Calculated properties

Formula, Space group, experiment, Method, Remark, Result
rhombohedral ordered ZnS0.5Se0.5, R3m, -, DFT-PBEsol, without LO-TO splitting, highest zone-center phonon 301 cm-1
rhombohedral SnCSi6, R3m, -, DFT-PBE, -, formation energy 0.3 eV/atom
cubic Pd, Fm-3m, bulk modulus = 184 GPa (fcc), optB88-vdW, -, bulk modulus 170 GPa
rhombohedral GaBAsSb, R3m, -, DFT (LDA), -, lowest optical phonon at the zone centre (negative if imaginary) 33.01 cm⁻¹